First-principles data

CdTe with 20% CdSe, doped with 10^18.5 cm⁻³ P, grown at 1000 °C with anion share 0.3 was studied in VASP (PBEsol with hybrid band edges), where its log₁₀ of the free-hole density n$_h$ in cm⁻³ equals 17.20, its base-10 logarithm of the compensating charge per cubic centimeter equals 18.33, its log₁₀ of the solubility C$_{sol}$ in cm⁻³ equals 18.78 and its chemical-potential supersaturation equals -0.110 eV.
Within our DFT code (r2SCAN), InAs with 47% GaAs, doped with 10^19.3 cm⁻³ Be, grown at 500 °C with anion share 1 is found to have a log₁₀ of the free-hole density n$_h$ in cm⁻³ of 19.30, a base-10 logarithm of the compensating charge per cubic centimeter of 15.55, a log₁₀ of the solubility C$_{sol}$ in cm⁻³ of 18.53 and a chemical-potential supersaturation of 0.215 eV.